Simulation summary

| Compound | Symmetry | Case | Functional | Intrinsic resistivity at 300 K [μΩ·cm] |
|---|---|---|---|---|
| IrCuAl2 | P-6m2 | on the lattice of NiCuAl2 | DFT (PBEsol) | 13 |